Calculated properties

[HSE12] Mg5Pt20Zn13Sn2 [P1], dopants far apart (remark: doubtful: it includes the strain energy of another functional's geometry): pair binding energy (negative = bound) = 0.140 eV
[SG4] Ir3Rh15Al16Ga2 [P1], middle impurity pair (remark: doubtful: it includes the strain energy of another functional's geometry): pair binding energy (negative = bound) = -0.034 eV
[DFT-HSE06] Ru10CuRh5Pt4 [Pm], close pair (remark: doubtful: it includes the strain energy of another functional's geometry): pair binding energy (negative = bound) = 0.148 eV
[SOGGA11] Sr2Cu7AgAs4 [Pm], middle impurity pair (remark: doubtful: it includes the strain energy of another functional's geometry): pair binding energy (negative = bound) = -0.032 eV
[BEEF-vdW] Sc7TaAg4Zn4 [I4/mmm], close dopant pair (remark: doubtful: it includes the strain energy of another functional's geometry): pair binding energy (negative = bound) = -0.320 eV
[DFT-HSE06] Zr2MgTi5Ru4 [I4mm], close dopant pair (remark: doubtful: it includes the strain energy of another functional's geometry): pair binding energy (negative = bound) = 0.397 eV
[MACE-MPA-0 (machine-learned potential)] Hf5CdSi4 [P1], close pair: pair binding energy (negative = bound) = 1.464 eV
[r²SCAN-L] Ag4In2B2PSe7 [P1], middle pair (remark: doubtful: it includes the strain energy of another functional's geometry): pair binding energy (negative = bound) = -0.162 eV
[PET-OMat-S+D3(BJ) (machine-learned potential)] Mg4NiB15 [P1], dopants far apart (remark: doubtful: the cells may differ in a second way, such as a distortion that only some of them made, so their differences needn't come from the stated change): pair binding energy (negative = bound) = -0.610 eV
[BEEF-vdW] Mg6Cd9Bi2Se13 [Cm], dopants far apart (remark: doubtful: it includes the strain energy of another functional's geometry): pair binding energy (negative = bound) = 0.427 eV
[DFT-PBEsol] In4Al7GeAs10Sb2 [Pm], close dopant pair (remark: doubtful): pair binding energy (negative = bound) = -0.142 eV
[DFT-PBEsol] In3TiGa5Sb9 [Cc], far pair: pair binding energy (negative = bound) = 0.026 eV
[PET-OMat-S (machine-learned potential)] Mg7BiTe8 [P-4m2], dopants far apart (remark: doubtful: the cell, or its vacuum, may be too small for this result): pair binding energy (negative = bound) = 0.230 eV
[DFT-PBEsol] AlSn5Ge8Te14 [Cm], middle impurity pair (remark: doubtful): pair binding energy (negative = bound) = -0.176 eV
[DFT-PBEsol] Ru2Al11Pb [P1], middle impurity pair (remark: doubtful: the reference from which the result counts may be unsound): pair binding energy (negative = bound) = -0.182 eV
[vdW-DF3-opt2] Ba3Ti3PO8 [P1], middle impurity pair (remark: doubtful: it includes the strain energy of another functional's geometry): pair binding energy (negative = bound) = -2.803 eV
[vdW-DF-cx] HfIn7Bi8 [C2], close dopant pair (remark: doubtful: it includes the strain energy of another functional's geometry): pair binding energy (negative = bound) = -0.366 eV
[rVV10] Li5PbNb2O8 [P2], dopants far apart (remark: doubtful: it includes the strain energy of another functional's geometry): pair binding energy (negative = bound) = -0.494 eV
[TPSS] In6Ga12As3Bi2Sb13 [P3], dopants far apart (remark: doubtful: it includes the strain energy of another functional's geometry): pair binding energy (negative = bound) = -0.048 eV
[DFT-r2SCAN] Ta9Pd25Si2 [Cm], close dopant pair (remark: doubtful): pair binding energy (negative = bound) = 0.938 eV
[optB88-vdW] La6Pd9Au3Si2Sb10 [C222], close dopant pair (remark: doubtful: it includes the strain energy of another functional's geometry): pair binding energy (negative = bound) = -0.324 eV
[DFT-PBEsol] Mg7AuC12 [P1], middle impurity pair (remark: doubtful: the cell isn't fully relaxed): pair binding energy (negative = bound) = -0.560 eV
[HISS] Mg9AlPd4Cu2 [P1], close dopant pair (remark: doubtful: it includes the strain energy of another functional's geometry): pair binding energy (negative = bound) = 0.049 eV
[r²SCAN+rVV10] Mn6Co2Al7Ge [P4mm], dopants far apart (remark: doubtful: it includes the strain energy of another functional's geometry): pair binding energy (negative = bound) = 0.064 eV
[DFT-HSE06] Sr3Hf3HO8 [P1], close dopant pair (remark: doubtful: it includes the strain energy of another functional's geometry): pair binding energy (negative = bound) = -1.393 eV
[r²SCAN+SOC] Y7Sc7Te2Se12 [P1], close dopant pair (remark: doubtful: it includes the strain energy of another functional's geometry): pair binding energy (negative = bound) = -0.042 eV
[DFT-HSE06] Ta7PbW8 [C2/m], dopants far apart (remark: doubtful: it includes the strain energy of another functional's geometry): pair binding energy (negative = bound) = -0.156 eV
[DFT-HSE06] Pd7AuIn4 [Cm], close dopant pair (remark: doubtful: it includes the strain energy of another functional's geometry): pair binding energy (negative = bound) = 0.131 eV
[MS-PBEl] YHf5In8 [Cm], middle impurity pair (remark: doubtful: it includes the strain energy of another functional's geometry): pair binding energy (negative = bound) = -0.197 eV
[DFT-PBEsol] Ir4Rh2Co2Al7Ga [C2/m], close dopant pair: pair binding energy (negative = bound) = -0.001 eV
[PET-OMat-S (machine-learned potential)] Pt2Au19Cu14 [R-3], dopants far apart: pair binding energy (negative = bound) = -0.015 eV
[DFT-r2SCAN] BeZn8Te9 [Cm], middle impurity pair: pair binding energy (negative = bound) = -0.046 eV